## bare TiN(100), ordered monolayer of the carboxylic acid C8H8O2 (R-COOH → RCOO* + ½ H2, R = benzyl), 3.74 molecules per nm², 1 per cell
r2SCAN+rVV10 on rev-vdW-DF2 geometries results
remark: this kind of calculation missed its lab check; such changes were mostly too negative
overlayer-induced change in work function ΔW: 0.52 eV

## bare tetragonal SrTiO3(001), TiO2-ended, ordered monolayer of the carboxylic acid C19H38O2 (R-COOH → RCOO* + H*, R = octadecyl, H* on a surface anion), 3.3 molecules/nm², 1 per cell
r2SCAN+rVV10 on rev-vdW-DF2 geometries results
remark: this kind of calculation missed its lab check; such changes were mostly too negative
Φ_coated − Φ_uncoated (step in E_vac at zero band bending): -0.90 eV

## uncoated beta-Ga2O3(010), ordered monolayer of the amine C6H7N (R-NH2 → RNH2*, R = phenyl), 2.91 molecules/nm², 2 per cell
optB88-vdW on rev-vdW-DF2 geometries results
remark: this kind of calculation missed its lab check; such changes were mostly too negative
Φ_coated − Φ_uncoated (step in E_vac at zero band bending): -1.49 eV

## bare GaN(10-10), ordered monolayer of the phosphonic acid C11H23O3P (R-PO(OH)2 → RPO3H* + H*, R = undec-10-enyl, H* on a surface anion), 4.06 molecules per nm², 2 per cell
rev-vdW-DF2 results
remark: this kind of calculation missed its lab check; such changes were mostly too negative; protons moved, so the layer isn't quite the equation's product
Φ_coated − Φ_uncoated (step in E_vac at zero band bending): 0.74 eV